First-principles data

* NaGaSe2O8 in C2/m: HSE12s elastic Debye temperature 373.2 K
* ordered Mg0.5Cd0.25Zn0.25Te in I-42m: hybrid DFT (HSE06) elastic Debye temperature 191.9 K
* TiGe2O6 in P-31m: WC elastic Debye temperature 775.9 K
* PtK4P2S8 in P-1: DFT (PBEsol) elastic Debye temperature 180.7 K
* Cd5MgSe4Te2 in P31m: DFT (PBEsol) elastic Debye temperature 175.6 K
* Cs2NaTaTe4 in I-42m: DFT (PBEsol) elastic Debye temperature 96.28 K
* Mg4SSe2Te in R3m: DFT (PBEsol) elastic Debye temperature 237.5 K
* YVO4 (yttrium vanadium oxide) in P4/nbm: PET-OMAD-S (machine-learned potential) elastic Debye temperature 480.8 K
* Ta-Cu compound TaCu2 in I4/mmm: PET-OMat-S (machine-learned potential) elastic Debye temperature 293.0 K
* La2SbSe in P4/mmm: DFT (PBEsol) elastic Debye temperature 246.2 K
* BaCa4Bi2O2 (barium calcium bismuth oxide) in Pmm2: MACE-MPA-0 (machine-learned potential) elastic Debye temperature 229.0 K
* Rh-In compound RhIn2 in P4/mmm: BEEF-vdW elastic Debye temperature 252.6 K
* Li2RbBN2 in I4/mmm: DFT (PBEsol) elastic Debye temperature 449.1 K
* CaPbTe2 in R-3m: DFT (PBEsol) elastic Debye temperature 200.2 K
* M'-TaLuO4: DFT (r2SCAN) elastic Debye temperature 405.4 K
* Na8SeO3 in Pm-3m: PET-OMAD-S (machine-learned potential) elastic Debye temperature 374.9 K
* ZnBiP (zinc bismuth phosphide) in I212121: hybrid DFT (HSE06) elastic Debye temperature 231.8 K
* Hf2N2Se in P63/mmc: DFT (PBEsol) elastic Debye temperature 372.7 K
* Ta-Mo-Ni compound Ta2MoNi in P4/mmm: DFT (PBEsol) elastic Debye temperature 309.2 K
* FrScO2 (francium scandium oxide) in I-42d: DFT (PBEsol) elastic Debye temperature 190.1 K
* Nb-Zn-Mg compound NbZn2Mg in P4/mmm: DFT (PBEsol) elastic Debye temperature 423.2 K
* MoNa2O2Te2 in C2/c: hybrid DFT (HSE06) elastic Debye temperature 132.0 K
* ZrWB4 (zirconium tungsten boride) in Immm: DFT (PBEsol) elastic Debye temperature 750.4 K
* ordered Mg0.5Cd2.5Zn2Sn in I4/mmm: PET-OMAD-S (machine-learned potential) elastic Debye temperature 163.8 K